- aqueous [VO(C4H4O6)(OH)(H2O)2], distorted octahedral, singlet, ligand bound by 1 alcohol O and 1 carboxyl O, protonated at alcohol O and carboxyl O; ligand, in any protonation state: L-tartrate: B3LYP-D4/C-PCM with no outer waters highest vibrational wavenumber in the harmonic approximation 3834 cm⁻¹
- [Co(C$_3$H$_4$N$_2$)$_2$(H$_2$O)$_4$]³⁺ complex in water, octahedral, singlet, ligand bound by 2 ring N, protonated at ring N ×2; ligand, in any protonation state: imidazole: B3LYP-D4/C-PCM with no outer waters highest vibrational wavenumber in the harmonic approximation 3771 cm⁻¹
- [Co(H$_2$PO$_4$)$_3$(H$_2$O)$_3$]⁻ dissolved in water, octahedral, quartet, ligand bound by 3 phosphoryl O, protonated at phosphoryl O ×6; ligand, in any protonation state: phosphate: B3LYP-D4/C-PCM with no outer waters highest vibrational wavenumber in the harmonic approximation 3829 cm⁻¹
- aqueous [Ni(HO2)(H2O)5]²⁺, octahedral, quartet, ligand bound by 1 O, protonated at O; ligand, in any protonation state: peroxide: B3LYP-D4/C-PCM with no outer waters (remark: a ligand is largely a radical, so the oxidation state is only formal) highest vibrational wavenumber in the harmonic approximation 3818 cm⁻¹
- TeO$_2$F(OH)²⁻ ion in water solution, seesaw, S = 0: B3LYP-D4/C-PCM with no outer waters highest vibrational wavenumber in the harmonic approximation 3753 cm⁻¹
- aqueous [Hf(C6H4O2)(OH)(H2O)4]⁺, pentagonal bipyramidal, singlet, ligand bound by 2 phenolic O; ligand, in any protonation state: catecholate: B3LYP-D4/C-PCM with no outer waters highest vibrational wavenumber in the harmonic approximation 3826 cm⁻¹
- [Ga(C$_3$H$_4$N$_2$)$_2$(OH)(H$_2$O)$_3$]²⁺ dissolved in water, octahedral, singlet, ligand bound by 2 ring N, protonated at ring N ×2; ligand, in any protonation state: pyrazole: B3LYP-D4/C-PCM with no outer waters highest vibrational wavenumber in the harmonic approximation 3815 cm⁻¹